At the optB86b-vdW level, WSSe bilayer sliding from AbA BcB to AbA CaC stacking, lower layer S-W-Se and upper layer Se-W-S from the bottom (+4% equibiaxial strain, bottom-up stacking notation, uppercase anions) (remark: the same calculation in r2SCAN+rVV10 missed its lab check; sensitive to the choice of valence shells) shows a shear domain wall width (Frenkel-Kontorova model) of 3.74 nm.